- PbSb2O6-type SrSb2O6: r2SCAN bulk modulus 102 GPa
- LaAg16Ga8Al7Se32 (space group P-4): r2SCAN volume 25.2 Å³/atom
- Mo13N24 (space group C2/m): r²SCAN+rVV10 magnetic moment 0.00 μB/atom
- CdBe4Te5 (space group I-4): a fit to the RPA's screening (on r²SCAN's bands) inverse range of the screening 1.20 Å⁻¹
- Cr3H3SiCO6 (space group P-3): r²SCAN+U+rVV10 bulk modulus 43 GPa
- HgMn6O13 (space group R-3): r²SCAN+U density 4.89 g/cm³, energy above competing phases 51 meV/atom
- V8C7 (space group P4332): r2SCAN formation energy -0.65 eV/atom
- Cs2KYH6 (space group P21): r2SCAN bulk modulus 18 GPa
- Sc4Sn3O12 (space group P-1): DD-r²SCANH with spin-orbit coupling theoretical band gap 5.83 eV
- Au4In3Sb3 (space group P3m1): r2SCAN shear modulus 10 GPa, Young's modulus 30 GPa
- MgHgTe2 (space group P3m1): r²SCAN+rVV10 formation energy -0.58 eV/atom
- Zn4GaAlAs2Se4 (space group Pm): r2SCAN density 5.01 g/cm³, energy above competing phases 10 meV/atom, cohesive energy 3.08 eV/atom
- AgCu6O8 (space group Fm-3m): r2SCAN theoretical band gap 0.00 eV
- monoclinic LaTaO4, (001) surface plane: r2SCAN surface energy 1.01 J/m2
- CaSn2O5 (space group Cmcm): HSE06 theoretical least direct gap 3.36 eV, density 5.23 g/cm³, energy above competing phases 80 meV/atom
- La4CuGaP2F2 (space group P63/mmc): r2SCAN volume 22.9 Å³/atom
- Na2BiCu4O8 (space group Ibam): r2SCAN magnetic moment 0.00 μB/atom
- LiBa4BiTe3 (space group Pnma): HSE06 theoretical band gap 1.63 eV
- LiY3Sc4Si3Te (space group P4/nmm): r2SCAN (remark: the magnetic order is undecided) magnetic moment 0.26 μB/atom
- SmCoGe2 (space group Immm), (001) surface: r2SCAN (remark: on (001), C next to Sm, H to Ge and Sm) energy of CH4's fragments side by side in r2SCAN 0.18 eV
- RbYO2 (space group R-3m), (10-17) surface plane: r²SCAN+rVV10 surface energy 0.81 J/m2
- V5FeNi2 (space group P-4m2): r2SCAN largest atomic moment 2.35 μB, magnetisation 0.00 T, size of the spin polarisation at Fermi level 0.00 %, lead of parallel spins over the best other order -31 meV per magnetic atom
- Cu2MgSiSe4 (space group I-42m): HSE06 theoretical band gap 2.05 eV
- TlCu3Al4O12 (space group Im-3), (100) surface plane: r2SCAN work function 6.52 eV
- Ca2GeO4 (space group Fd-3m): r2SCAN formation energy -2.65 eV/atom
- LiCl·H2O (space group Pmma), (111) surface plane: r²SCAN+rVV10 surface energy 0.34 J/m2
- CsLiCu2Si4O12 (space group C2/m): r²SCAN+U energy above competing phases 33 meV/atom
- Li2Y14SnSi15 (space group Pmm2): r2SCAN density 4.30 g/cm³, energy above competing phases 27 meV/atom, states at Fermi level 0.42 per eV per atom
- Hg5Cd5Te2S8 (space group P21): HSE06 theoretical band gap 0.98 eV
- olivine-type BeAl2O4: r2SCAN hole self-trapping energy 0.80 eV, depth of the self-trapped hole's level 2.49 eV
- Ti2Au3N (space group P-3m1), (0001) surface: r2SCAN surface energy 1.01 J/m2
- PmB4 (space group P4/mbm): r2SCAN bulk modulus 182 GPa